| crystal | symmetry | system | functional | remark | surface energy [J/m²] |
|---|---|---|---|---|---|
| MoGeSi (1 0 0) surface | P4/nmm | t_film = 5.1 Å | PET-OMat-S (machine-learned potential) | - | 1.87 |
| La2Pd6In intermetallic | P-3m1 | (10-11)-oriented surface, t_film = 15.5 Å | HSE06 | doubtful: it includes the strain energy of another functional's geometry | 1.06 |
| ScCoCuIn intermetallic | F-43m | (1 1 0)-oriented surface, t_film = 6.6 Å | PBEsol | - | 1.47 |
| TaNbAsP (0 1 0) surface | Cm | t_film = 8.4 Å | PET-OMAD-S (machine-learned potential) | - | 2.59 |
| Ti6C3N2 (1 1 0) surface | C2/m | t_film = 8.7 Å | r2SCAN | - | 2.92 |
| MnFeCoPd intermetallic | P4mm | (1 1 0)-oriented surface, t_film = 5.8 Å | PBEsol | - | 2.19 |
| ZrMoSi | Pnma | (001) surface, 12.3 Å film | optB88-vdW | doubtful: it includes the strain energy of another functional's geometry | 2.51 |
| Nb2Ru3Al intermetallic | P4/mmm | (1 1 0)-oriented surface, t_film = 6.6 Å | WC | doubtful: it includes the strain energy of another functional's geometry | 2.47 |
| vanadium niobium oxide VNbO4 | C2/c | (0 1 0)-oriented surface, t_film = 10.0 Å | r2SCAN+D3(BJ)-ATM | - | 0.45 |
| Ca2GeP2 | Cmc21 | (100) surface, 5.7 Å film | PBEsol+D3(BJ) | doubtful: it includes the strain energy of another functional's geometry | 1.09 |
| Ta2Mo3 | R-3m | (0001) surface, 13.9 Å film | r2SCAN+SOC | - | 3.66 |
| zirconium telluride Zr5Te4 | I4/m | (0 0 1)-oriented surface, t_film = 3.8 Å | PBEsol | - | 1.25 |
| Nb2MoGa2 intermetallic | P4/mbm | (1 0 0)-oriented surface, t_film = 10.1 Å | optB88-vdW | doubtful: it includes the strain energy of another functional's geometry | 2.33 |
| Ag3Cu2Al3 | R3m | (11-20) surface, 7.1 Å film | EAM (force field) | - | 1.18 |
| NiAg2Zn5 intermetallic | I4/mmm | (1 0 0)-oriented surface, t_film = 8.0 Å | PBEsol | - | 1.22 |
| hafnium indium nitride Hf6In2N | P-3m1 | (10-10)-oriented surface, t_film = 10.8 Å | HISS | doubtful: it includes the strain energy of another functional's geometry | 1.68 |